{"formula": "polar orthorhombic (Pca21) ZrO2 with S on 6.25% of the anion sites", "case": "no external stress, supercell composition Zr32O60S4", "xc": "r2SCAN+rVV10", "mean Born effective charge of Zr [e]": 5.38, "mean Born effective charge of O [e]": -2.73, "mean Born effective charge of S [e]": -2.06}
{"formula": "initially bare diamond(100), with symmetric dimers (2×1), after adsorbing 2.0 F per nm²", "case": "reaction HF(g) → F(surface) + 1/2 H2(g), 1.01 nm² cell", "xc": "r2SCAN+rVV10", "remark": "this method missed its lab check on metals; r2SCAN+rVV10's magnetism here may be an artefact", "mean reaction energy (from zero up to this coverage) [eV]": -1.16}
{"formula": "the reaction Ta(CO)2* → Ta(CO)* + CO* on Si-terminated TaSi2(10-12)", "xc": "harmonic transition-state theory on optB88-vdW//rev-vdW-DF2", "remark": "the same calculation in rev-vdW-DF2 missed its lab check on barriers; the surface itself rearranges; the barrier may be too low, as DFT didn't follow the whole path", "log10 of the backward rate constant in s⁻¹ (300 °C, per site at unit coverages)": 7.3}
{"formula": "gaseous Ir(EtCp)(CO)2", "case": "name: dicarbonyl(ethylcyclopentadienyl)iridium", "xc": "r2SCAN-D4//ωB97X-D3(BJ)", "remark": "not checked against measurements", "vertical ionization energy [eV]": 7.39, "adiabatic ionization energy [eV]": 7.25, "adiabatic electron affinity [eV]": 0.43, "anion vertical detachment energy [eV]": 1.20}